Ba3HfTi2O9 (P4mm), -3% uniaxial strain parallel to [001] by r2SCANh → calculated minimum direct band gap 3.053 eV
Y2Ti2O3S3 (P-4m2), at p = 2.5 GPa by DFT (PBE) → net magnetic moment μ 0.10 μB/atom
cubic NdNiO3 by SCAN (remark: not the ground state; doubtful: it includes the strain energy of another functional's geometry) → ΔHf -2.33 eV/atom
YSbO4 (I4_1/amd) by SCAN (remark: doubtful: it includes the strain energy of another functional's geometry) → ΔHf -2.50 eV/atom
TiWO5 (Pmn2_1), (001) biaxial strain, ε = -0.8% by PET-OMat-S (machine-learned potential) → strain energy per atom 1.959 meV atom⁻¹, average in-plane stress (tensile positive) -3.004 GPa
CoZrP2 (P4/nmm), +2% uniaxial strain parallel to [001] by MACE-MPA-0 (machine-learned potential) → lowest zone-center optical phonon frequency (negative if imaginary) 84.38 cm^-1
CdVO3 (Pnma) by PBE+U → ΔHf -2.08 eV/atom
MgAl2SiO6 (P-3m1) by PBE+D3(BJ) → CBM effective mass 0.47 mₑ
BiSb3Te6 (R3m), (0001) biaxial strain, ε = -1.5% by PBE+D3(BJ) → V/N 31.5 Å3/atom
CoNiSi4 (R-3m), +0.75% uniaxial strain along [0001] by GFN1-xTB (tight binding) → strain energy per atom 0.299 meV atom⁻¹, σ (uniaxial, tension positive) 0.846 GPa
Co5Pd3 (C2/m), -1.5% uniaxial strain along [010] by DFT (PBEsol) → longest Pd bond length in the first coordination shell 2.670 Å, mean transverse normal strain 0.433 %
HfWN2 (P-6m2), -1.6% uniaxial strain parallel to [0001] by WC → calculated VBM–CBM gap 0.00 eV